First-principles data

BaSrSbI (space group R3m); HISS; calculated minimum direct band gap 2.045 eV; hole effective mass (harmonic mean over directions) 0.647 mₑ; Voigt–Reuss–Hill shear modulus 12.94 GPa; Young's modulus E in the Hill approximation 32.56 GPa; C11 44.58 GPa; C12 14.78 GPa
CsVOBrCl3 (space group P1), (100)-plane biaxial strain: +2%, cell clamped out of plane; DFT (r2SCAN); lowest optical phonon frequency at Γ (imaginary shown as negative) 39.23 cm-1
Y2ZrN3 (space group P-3m1); hybrid DFT (HSE06); lowest optical phonon frequency at Γ (imaginary shown as negative) 134.2 cm-1
Sr2Ir2AlSi (space group P4mm), -4.5% biaxial strain parallel to (001); DFT (r2SCAN); cell volume per atom 24.1 Å^3/atom